Calculated properties

With r2SCAN, we obtain for BaGeV2O8 (P-3) a Ba RMS displacement per axis at 298 K of 0.112 Å, a Ge RMS displacement per axis at 298 K of 0.075 Å, a V RMS displacement per axis at 298 K of 0.077 Å and an O RMS displacement per axis at 298 K of 0.106 Å.
With r2SCAN+rVV10, we obtain for Pb2HF10P (P-1, No. 2) a volume per atom of 12.8 Å³/atom.
Calculations on SrMg2Sb2 (P-3m1) (at 300 K) with r2SCAN+rVV10 yield a lattice thermal conductivity along the a axis of 8.3 W/(m·K), a LTC along the b-axis of 8.3 W/(m·K) and a lattice part of the thermal conductivity along c of 7.8 W/(m·K).
With r2SCAN + spin-orbit coupling, we obtain for free holes in C10H24BrN2NaO5 (C2, No. 5) (remark: The holes are so heavy that they may hop rather than move in bands, which the calculation assumes) a Seebeck coefficient at 900 K and a carrier concentration of 1e+18 cm⁻³ of 810 μV/K, a Seebeck coefficient at 900 K and a carrier concentration of 1e+19 cm⁻³ of 612 μV/K, a Seebeck coefficient at 900 K and a carrier concentration of 1e+20 cm⁻³ of 413 μV/K and a Seebeck coefficient at 900 K and a carrier concentration of 1e+21 cm⁻³ of 210 μV/K.
Calculations on n-type conduction in BiNd2N (P4/nmm, No. 129) with r2SCAN + spin-orbit coupling (remark: The undoped crystal's own electrons and holes change the coefficient by 10 μV/K or more up to 10²⁰ per cm³ at 300 K, up to 10²⁰ at 600 K and up to 10²¹ at 900 K, and the second set's often at heavier doping and lower temperature too. Those values, of which some even have their sign reversed, hang on the overlap, and on giving electrons and holes the same relaxation time. r2SCAN can close a real gap. In the DFT code and without spin-orbit coupling, HSE06 gives these bands no gap) yield a Seebeck coefficient at 600 K and a carrier concentration of 1e+18 cm⁻³ of 3 μV/K, a Seebeck coefficient at 600 K and a carrier concentration of 1e+19 cm⁻³ of 2 μV/K, a Seebeck coefficient at 600 K and a carrier concentration of 1e+20 cm⁻³ of -8 μV/K and a Seebeck coefficient at 600 K and a carrier concentration of 1e+21 cm⁻³ of -55 μV/K.
Calculations on electrons in SnGeTe2 (R-3m) with HSE06 + spin-orbit coupling yield a Seebeck coefficient at 600 K and a carrier concentration of 1e+18 cm⁻³ of -40 μV/K, a Seebeck coefficient at 600 K and a carrier concentration of 1e+19 cm⁻³ of -297 μV/K, a Seebeck coefficient at 600 K and a carrier concentration of 1e+20 cm⁻³ of -202 μV/K and a Seebeck coefficient at 600 K and a carrier concentration of 1e+21 cm⁻³ of -128 μV/K.
With r2SCAN + spin-orbit coupling, we obtain for n-type conduction in double perovskite InCa2SbO6 a Seebeck coefficient at 600 K and a carrier concentration of 1e+18 cm⁻³ of -472 μV/K, a Seebeck coefficient at 600 K and a carrier concentration of 1e+19 cm⁻³ of -277 μV/K and a Seebeck coefficient at 600 K and a carrier concentration of 1e+20 cm⁻³ of -109 μV/K.
Calculations on FeGeF6 (P-1, No. 2) with r2SCAN+U yield a calculated min. direct gap of 2.88 eV.